compound  space group  system  theory  remark  result
Ruddlesden-Popper barium orthostannate  -  strained +1.5% in shear between [001] and [100]  r2SCAN meta-GGA  -  energy difference ΔE with respect to the unstrained lattice 0.502 meV atom⁻¹; τ 0.652 GPa
trigonal Mg2CdO3  P-3m1  under biaxial strain of -0.8% in the (10-10) plane  mBEEF  -  energy difference ΔE with respect to the unstrained lattice 1.517 meV atom⁻¹; mean biaxial stress (tension positive) -2.691 GPa
tetragonal magnesium boron nitride  P4/mmm  under biaxial strain of -1% in the (001) plane  DFT (PBEsol)  -  energy difference ΔE with respect to the unstrained lattice 1.985 meV atom⁻¹; mean biaxial stress (tension positive) -2.946 GPa
rhombohedral KInCl3  R3  under biaxial strain of -0.5% in the (0001) plane  PET-OMAD-S (machine-learned potential)  -  energy difference ΔE with respect to the unstrained lattice 0.142 meV atom⁻¹; mean biaxial stress (tension positive) -0.103 GPa
cubic lithium antimonide  Fm-3m  strained +2.4% in shear between [110] and [001]  optPBE-vdW  -  energy difference ΔE with respect to the unstrained lattice 1.501 meV atom⁻¹; τ 1.138 GPa
orthorhombic TaW3  Immm  under biaxial strain of -2% in the (001) plane  EAM (force field)  -  energy difference ΔE with respect to the unstrained lattice 21.34 meV atom⁻¹; mean biaxial stress (tension positive) -10.92 GPa
rock-salt strontia  Fm-3m  under biaxial strain of -0.8% in the (001) plane  DFT-LDA  -  energy difference ΔE with respect to the unstrained lattice 1.739 meV atom⁻¹; mean biaxial stress (tension positive) -2.001 GPa
trigonal RbScGeCl6  P312  -2.25% equibiaxial strain in (10-10), other strain components zero  HSE06 hybrid DFT  doubtful: two programs disagree under PBEsol  energy difference ΔE with respect to the unstrained lattice 3.423 meV atom⁻¹
rhombohedral ScInAl2N4  R-3m  -3.6% equibiaxial strain in (0001), other strain components zero  DFT-LDA  -  energy difference ΔE with respect to the unstrained lattice 53.30 meV atom⁻¹; mean biaxial stress (tension positive) -25.72 GPa
hexagonal Al4SiC4  P6_3mc  +2.25% [11-20] uniaxial strain  DFT (PBEsol)  -  energy difference ΔE with respect to the unstrained lattice 5.353 meV atom⁻¹; applied uniaxial stress (σ > 0 for tension) 6.701 GPa
Al2PSb  R3m  +2.4% biaxial strain in the (0001) plane  r2SCAN meta-GGA  -  energy difference ΔE with respect to the unstrained lattice 12.68 meV atom⁻¹; mean biaxial stress (tension positive) 3.304 GPa
rhombohedral CaIn2PbBr6  R3  -1.5% [0001] uniaxial strain  r2SCAN+SOC  -  energy difference ΔE with respect to the unstrained lattice 0.232 meV atom⁻¹; applied uniaxial stress (σ > 0 for tension) -0.134 GPa
trigonal Sn3Pt2S8Se2  P3m1  -1.5% axial strain along [11-20] at fixed cross-section  PET-OMat-S+D3(BJ) (machine-learned potential)  -  energy difference ΔE with respect to the unstrained lattice 2.151 meV atom⁻¹; applied uniaxial stress (σ > 0 for tension) -2.275 GPa
tetragonal AgInGeSe4  I-4  +0.5% [001] uniaxial strain  MACE-MPA-0 (machine-learned potential)  -  energy difference ΔE with respect to the unstrained lattice 0.059 meV atom⁻¹; applied uniaxial stress (σ > 0 for tension) 0.143 GPa
rhombohedral VFeF6  R-3  under biaxial strain of -2% in the (0001) plane  r2SCAN meta-GGA  doubtful: the reference from which the result counts may be unsound  energy difference ΔE with respect to the unstrained lattice -26.87 meV atom⁻¹
10H-silicon carbide  P3m1  -0.5% [0001] uniaxial strain  SevenNet-l3i5 (machine-learned potential)  -  energy difference ΔE with respect to the unstrained lattice 0.335 meV atom⁻¹; applied uniaxial stress (σ > 0 for tension) -2.063 GPa
rock-salt magnesium selenide  Fm-3m  -2% [111] uniaxial strain  r2SCAN meta-GGA  -  energy difference ΔE with respect to the unstrained lattice 3.058 meV atom⁻¹; applied uniaxial stress (σ > 0 for tension) -2.370 GPa
tetragonal LiLa2AuO2Se2  P-4m2  +2.4% equibiaxial strain in (001), other strain components zero  DFT (PBEsol)  -  energy difference ΔE with respect to the unstrained lattice 12.41 meV atom⁻¹; mean biaxial stress (tension positive) 4.202 GPa
hexagonal MgMoN2  P6_3/mmc  +4.5% equibiaxial strain in (10-10), other strain components zero  vdW-DF3-opt1  -  energy difference ΔE with respect to the unstrained lattice 67.30 meV atom⁻¹; mean biaxial stress (tension positive) 22.64 GPa
trigonal CsLiGeF6  P312  under biaxial strain of +3% in the (0001) plane  DFT (PBEsol)  -  energy difference ΔE with respect to the unstrained lattice 4.354 meV atom⁻¹; mean biaxial stress (tension positive) 1.315 GPa
orthorhombic rubidium hydrogen sulfide  Cmcm  under biaxial strain of -1% in the (001) plane  DFT-LDA  -  energy difference ΔE with respect to the unstrained lattice 0.435 meV atom⁻¹; mean biaxial stress (tension positive) -0.258 GPa
ZrGeO4  Cmmm  -2.25% biaxial strain in the (010) plane  MACE-MPA-0 (machine-learned potential)  -  energy difference ΔE with respect to the unstrained lattice 22.03 meV atom⁻¹; mean biaxial stress (tension positive) -14.27 GPa
tetragonal zinc indium selenide  P-42m  under biaxial strain of -2% in the (001) plane  optB88-vdW+U  -  energy difference ΔE with respect to the unstrained lattice 3.661 meV atom⁻¹; mean biaxial stress (tension positive) -1.057 GPa
CdZnSe2  R3m  +2% biaxial strain in the (0001) plane, other dimensions held  r2SCAN meta-GGA  -  energy difference ΔE with respect to the unstrained lattice 7.185 meV atom⁻¹; mean biaxial stress (tension positive) 2.349 GPa